We ran PBE on RhAl3 (space group Pm-3n) and found that its formation energy is -0.59 eV/atom.